surface reaction CH₃CHC(O)CHC_ads → CH₂CHC(O)CHC_ads + H_ads on single-crystal Ru(0001) by RPBE//rev-vdW-DF2 (remark: not checked against measurements) → reaction energy for separately adsorbed reactants and products -0.25 eV
CH₃CH₂OH* → CH₂CH₂OH* + H* on Mo(110) precovered with 5.3 Br/nm², surface cell area 1.12 nm² by optB88-vdW//rev-vdW-DF2 (remark: not checked against measurements; the layer rearranges into a higher form than its reference, and a lower one may exist) → reaction energy for separately adsorbed reactants and products 0.08 eV